formula  system  theory  remark  E_rel w.r.t. monoclinic P21/c bulk and H2O(g) at 0 K [meV per cation]
freestanding (100)-oriented tetragonal Hf0.5Zr0.5O2 (P42/nmc) thin film with a thickness of 8 cation layers  indices in the a, b, c = 3.6, 3.6, 5.2 Å setting, Hf/Zr alternating plane by plane, after adsorption of 4 H2O per side per 37 Å² cell  LDA on r²SCAN+rVV10 geometries  not checked against measurements; it may have no barrier to the lower form; only metastable  -185.9
freestanding (101)-oriented ZrO2 thin film 8 cation layers thick, cut from the ferroelectric orthorhombic Pca2_1 phase  polar c axis, coverage of 5 H2O per 37 Å² on each face  LDA on r²SCAN+rVV10 geometries  not checked against measurements; includes the effect of the field from its faces' net charge; it may have no barrier to the lower form; only metastable  -336.0